DFT results

| crystal | space group | system | theory | remark | defect formation energy [eV] |
|---|---|---|---|---|---|
| Al₃BaMg₉ | P-1, no. 2 | neutral missing aluminum atom (VAl) (next to 2 Al and 8 Mg), 26-atom cell, from the pure elements | r2SCAN | doubtful | 0.91 |
| BPTa₂ | P6₃/mmc, no. 194 | neutral native phosphorus interstitial (Pᵢ), 32-atom cell, from the pure elements | r2SCAN | - | 3.64 |
| Pt5Zn6 | Immm | neutral Pt-on-Zn antisite (12-fold site), 33-atom cell, Zn-rich | MACE-MPA-0 (machine-learned potential) | - | 2.01 |
| Sn2Si7C | R3m | neutral C-on-Si antisite (site 5 of 7), 40-atom cell, from the pure elements | HSE06 | doubtful: it includes the strain energy of another functional's geometry | 2.18 |